Calculated properties

amorphous InGaZnO<sub>4</sub> with a low mass density of 5.53 g cm⁻³, O atom (neighbours Ga at 1.88 Å (which has 4 O), Zn at 2.00 Å (4 O), In at 2.15 Å (6 O); 3.93 Å from the defect) at an O vacancy holding two H (charge 0; as two H on metals; the missing O was bonded to 1 Ga and 2 Zn; nearest metals Zn at 1.7 Å, Ga at 2.2 Å, Zn at 2.6 Å, Zn at 3.3 Å and Ga at 3.7 Å) / r²SCAN (remark: such values missed their lab check; a learned potential made the glass; includes a lasting rearrangement of the glass; the sign means little, as η is near 1) / ¹⁷O QCC (C_Q): 3.26 MHz / η (EFG): 0.87
β-Si<sub>3</sub>N<sub>4</sub>(0001) functionalized with NH<sub>2</sub> at 6.0/nm² and NH at 6.0/nm², band of the Mo-N stretch of N bonded to Mo and Si (mixed with the twist of NH2 bonded to two Si; one mode per cell) at the reacting site before the step N-MoCl4* + NH3 → N-MoCl3(NH2)* + HCl (earlier: MoCl5 binds at N-H and loses Cl as HCl; one surface proton had also moved), in-plane cell area of 1.5 nm² / rev-vdW-DF2 (remark: such values missed their lab check in r2SCAN+rVV10) / ω<sub>harm</sub>: 1056 cm⁻¹